Calculated properties

1. Ru(dmpd)2 adsorbed on Ru(10-15) precovered with 11.8 H per nm², 1.69 nm² cell, dmpd: 2,4-dimethylpentadienyl: RPBE//rev-vdW-DF2 (remark: the same calculation in rev-vdW-DF2 missed its lab check on clean surfaces; an adsorbed state may be short-lived) E_ads (negative if bound) 1.29 eV
2. OCHCHCO adsorbed on Rh(100): r²SCAN+rVV10//rev-vdW-DF2 (remark: the same calculation in rev-vdW-DF2 missed its lab check) E_ads (negative if bound) -3.53 eV, formation energy E_f with respect to gaseous H2O, CH4 and H2 3.19 eV